Computed values

monoclinic Hf₃Nb₃TiC₇ in Cm; optB86b-vdW; density of states within about 0.4 eV of the Fermi level: 0.263 states/eV per atom
tetragonal Y₅AgCu₂ in I4/mcm, Va_Y (q = 0) (12-fold site), 32-atom cell; r2SCAN+SOC; density of states within about 0.4 eV of the Fermi level: 1.116 states/eV per atom
SrPtGa in P-6m2; AM05; density of states within about 0.4 eV of the Fermi level: 0.625 states/eV per atom
orthorhombic Rh₃Ni₂Pt₂ in Cmcm; DFT (LDA); density of states within about 0.4 eV of the Fermi level: 1.683 states/eV per atom; largest spin moment on one atom: 0.000 μB
tetragonal Cu₂Sn in P4/nmm, Ga_Sn, 1 in 8; DFT (LDA); density of states within about 0.4 eV of the Fermi level: 0.318 states/eV per atom
MnFeCo2Ni4 in P4/mmm; DFT-PBEsol; density of states within about 0.4 eV of the Fermi level: 1.112 states/eV per atom; spin polarisation near the Fermi level: -6.72 %; largest spin moment on one atom: 2.831 μB
rhombohedral BaMg₂Au₄Zn in R3̄m, Al_Mg, 12.5% Al; DFT-PBEsol; density of states within about 0.4 eV of the Fermi level: 0.382 states/eV per atom
rock-salt TiN in Fm-3m, Ba substituting for Ti, 1 in 27; DFT-PBEsol; density of states within about 0.4 eV of the Fermi level: 0.395 states/eV per atom